Calculated properties

formula & space group & observed & theory & result \\
\hline
LaRuAsN & P4/nmm, No. 129 & - & r2SCAN & ħω_p 3.22 eV; √⟨v_F²⟩ 4.72 ×10⁵ m/s; electrical resistivity times electron MFP 22.9 ×10⁻¹⁶ Ω m²; smallest principal plasma frequency 2.99 eV; maximum plasma frequency 3.33 eV; ρ$_{0λ}$ along the best axis 20.9 ×10⁻¹⁶ Ω m² \\
PaO$_2$Cl & Cmcm, No. 63 & - & r2SCAN+rVV10 shifted to the HSE06 gap & refractive index along the a axis at 589 nm 2.06; index of refraction along b at a wavelength of 589 nm 2.01; index of refraction along c at a wavelength of 589 nm 2.13 \\
Ba2CuZnO4 & P4/mmm & - & r2SCAN & electron effective mass in the ab plane 0.63 mₑ \\
Pd8Al2S & C2/m & - & r2SCAN & shear modulus G 36.0 GPa; E 100 GPa; lateral contraction ratio ν 0.39; crystal density 9.55 g cm⁻³; B 153 GPa; universal elastic anisotropy index 1.2 \\
Sr3MnN3 & Cmcm & - & r2SCAN & second-order elastic constant C$_{11}$ 137 GPa; second-order elastic constant C$_{12}$ 45.6 GPa; second-order elastic constant C$_{13}$ 38.9 GPa; second-order elastic constant C$_{22}$ 151 GPa; second-order elastic constant C$_{23}$ 38.6 GPa; second-order elastic constant C$_{33}$ 164 GPa \\
NiPd$_6$Pt$_2$ & C2/m, No. 12 & - & r2SCAN & unsigned on-site spin magnetic moment (Ni, w/ SOC) 1.24 μ_B; unsigned on-site spin magnetic moment (Pd, w/ SOC) 0.25 μ_B; unsigned on-site spin magnetic moment (Pt, w/ SOC) 0.30 μ_B; total spin magnetic moment with spin-orbit coupling 3.21 μB per formula unit \\
Mg$_3$Rh$_4$Bi & R$\bar{3}$m, No. 166 & - & r2SCAN & real part of the relative permittivity at 633 nm -0.59; imaginary part of the dielectric constant at a wavelength of 633 nm 20 \\
chalcopyrite AgGaSe$_2$ & I$\bar{4}$2d, No. 122 & refractive index 2.8 (chalcopyrite), electronic permittivity 6.8 (chalcopyrite), size of the birefringence 0.033 (single crystal, negative uniaxial) & r2SCAN shifted to the HSE06 gap & refractive index in the long-wavelength limit 2.68; optical dielectric constant 7.17; n(589 nm) 2.96; long-wavelength birefringence 0.038; optical birefringence at 589 nm 0.132; E$_{onset}$ (direct absorption, α = 1/μm) 1.56 eV \\
SrTa$_2$O$_3$(PO$_4$)$_2$ & R$\bar{3}$m, No. 166 & - & r2SCAN & EFG V$_{zz}$ (Sr) -3.52 ×10²¹ V/m²; Sr quadrupolar asymmetry parameter η$_Q$ 0.00; magnitude of C$_Q$(Sr) 25.9 MHz; highest nuclear quadrupole resonance frequency of strontium 4.32 MHz; EFG V$_{zz}$ (Ta) -8.74 ×10²¹ V/m²; Ta quadrupolar asymmetry parameter η$_Q$ 0.00 \\
Y$_2$AuZn$_3$Ga$_4$ & P$\bar{4}$m2, No. 115 & - & r2SCAN & L* 80; a* value 1; CIE 1976 b* coordinate 1; chroma C* 1 \\
Ge(SO$_4$)$_2$ & R3, No. 146 & - & r2SCAN + SOC & r2SCAN band gap with spin-orbit coupling 3.78 eV \\
C$_{28}$H$_{22}$Ag$_2$Cl$_2$O$_8$ & P$\bar{1}$, No. 2 & - & HSE06 & theoretical E$_{gap}$ 2.62 eV \\
MnCuP & Pnma, No. 62 & - & r2SCAN & magnitude of C$_Q$(Cu) 4.01 MHz; highest nuclear quadrupole resonance frequency of copper 2.01 MHz; EFG V$_{zz}$ (P) 1.80 ×10²¹ V/m²; P quadrupolar asymmetry parameter η$_Q$ 0.51 \\
FePd$_4$Au$_5$ & C2/m, No. 12 & - & r2SCAN & volume per atom 16.0 Å³/atom \\
Ba$_2$Ag$_4$Bi$_3$Sb & P$\bar{4}$m2, No. 115 & - & r2SCAN+rVV10 & crystal density 8.53 g cm⁻³ \\
YPd9Sn2 & P4/mmm & - & r2SCAN & reflectance at 450 nm 57 %; reflectance at 550 nm 60 %; reflectance at 633 nm 61 %; reflectance at 650 nm 62 % \\
La$_2$TaIr$_3$Si$_4$ & P$\bar{4}$m2, No. 115 & - & r2SCAN & L* 74; a* value 4; CIE 1976 b* coordinate 1; chroma C* 4 \\
CsK$_2$VF$_6$ & P2$_1$/c, No. 14 & - & HSE06 & maximum absolute local magnetic moment on V (atomic-sphere integration) 1.55 μ_B \\
GdErH$_2$Br$_4$ & P$\bar{6}$m2, No. 187 & - & r2SCAN+rVV10 shifted to the HSE06 gap & ordinary refractive index at 589 nm 2.10; index of refraction along c at a wavelength of 589 nm 2.03 \\
LaMg$_9$Pt$_2$ & I4$_1$/amd, No. 141 & - & r2SCAN & σ$_{abs}$/V for a small spherical nanoparticle in water at λ = 400–700 nm 22 μm²/μm³; σ$_{abs}$/V for a small spherical nanoparticle in water at λ = 700–1350 nm 3.7 μm²/μm³ \\
AlAsO3 & R-3 & - & r2SCAN+rVV10 & DOS effective mass m$_d$* of the conduction band 5.1 mₑ; effective DOS N$_c$ (T = 300 K) 2.9e+20 cm^-3; energy difference between the first and second conduction bands 0.55 eV; effective hole mass 1.2 mₑ; DOS effective mass m*$_{DOS}$ (holes) 1.2 mₑ; effective density of states in the valence band at 300 K 3.5e+19 cm^-3 \\
Cu$_2$O(SeO$_4$) & C2/c, No. 15 & - & r2SCAN+U & NN Se–O separation 1.62 Å; NN Cu–O separation 1.96 Å \\
LaPTe & Pnma & - & r2SCAN+rVV10 & EFG V$_{zz}$ (Te) 6.50 ×10²¹ V/m²; Te quadrupolar asymmetry parameter η$_Q$ 0.70 \\
LaCoRu$_2$B$_2$ & Cmmm, No. 65 & - & r2SCAN & formation energy -0.40 eV per atom \\